{"formula": "chlorine-terminated Si(111) surface", "case": "reaction H2(g) + Cl* → H* + HCl(g) (exchange with a surface group; the two bonds swap partners) at a surface Si atom, 1.15 nm² surface cell", "xc": "HSE06-D3(BJ)//r²SCAN+rVV10 with a CCSD(T) cluster correction", "remark": "not checked against measurements; a higher saddle may lie on the way", "activation barrier from the adsorbed state [eV]": 2.55, "transition-state energy relative to the separated reactants [eV]": 2.51, "reverse reaction barrier relative to the adsorbed product state [eV]": 1.99}
{"formula": "Si-CH3-terminated amorphous SiO2 (4.1 groups per nm²)", "case": "reaction HfCp(NMe2)3 → Hf(C5H5)(NMe2)2* + NMe2* (opening one of the surface's Si-O bonds; HfCp(NMe2)3 = (cyclopentadienyl)tris(dimethylamido)hafnium), 1.45 nm² supercell", "xc": "ωB97M-V//r²SCAN+rVV10", "remark": "r2SCAN+rVV10 missed its lab check on barriers; an unconfirmed saddle; may include the release of crowding strain; one patch of a glass that a learned potential made; the slab may have a lower form", "Ea from the adsorbed state [eV]": 0.93, "transition-state energy relative to the separated reactants [eV]": 0.08}
{"formula": "a-Si3N4 with 4.3 NH2/nm² and 4.3 NH/nm²", "case": "reaction [C4H10N]H* + RuO4 → [C4H10N]ORuO2(OH)* at a full inhibitor layer of butylamine (bound by BuNH2 → C4H11N*; 1.7 per nm²), 1.16 nm² supercell", "xc": "rev-vdW-DF2//r²SCAN+rVV10", "remark": "not checked against measurements; its edge-sharing tetrahedra may be unusually reactive; its electronic state is in doubt; one patch of a glass that a learned potential made; the adsorbed precursor is ionized, so this holds only at about one per cell; the slab has a lower form", "Ea from the adsorbed state [eV]": 0.97}
{"formula": "hydroxylated monoclinic HfO2(001), with 7.6 bridging OH per nm²", "case": "reaction O-H* + Hf(NMe2)4 → O-Hf(NMe2)3* + HNMe2 (first ligand exchange), 1.06 nm² cell", "xc": "rev-vdW-DF2//r²SCAN+rVV10", "remark": "r2SCAN+rVV10 missed its lab check on barriers; a barrierless path may exist; a lower path may exist; crowded by its periodic images", "activation barrier from the adsorbed state [eV]": 0.02, "transition-state energy relative to the separated reactants [eV]": -1.72, "reverse reaction barrier relative to the adsorbed product state [eV]": 0.35}